First-principles data

[HSE06@PBE] ordered Hg0.25Cd0.75S (space group P-4m2), keeping the HgZn3S4 lattice: calculated band gap = 1.93 eV
[revPBE0] InGa5As6 (space group P3m1): calculated band gap = 1.45 eV
[HISS] CuGa3Sb2Te2 (space group P-4m2): calculated band gap = 1.01 eV
[r2SCANh] ordered Mg0.25Cd0.75O (space group Cmmm): calculated band gap = 1.21 eV
[HSE06 hybrid DFT] GeSb4Se7 (space group P-3m1), [1-100]–[0001] shear strain: +4.5%: calculated band gap = 0.36 eV
[HSE06 hybrid DFT] La2YTi (space group Pmmm), on the lattice of La2YSc: calculated band gap = 0.00 eV
[DFT (PBEsol)] ScHfCu4 (space group P4/mmm), keeping the ScHfAu4 lattice: calculated band gap = 0.00 eV
[B1WC] Cu2HgSnS2Se2 (space group Fmm2): calculated band gap = 0.54 eV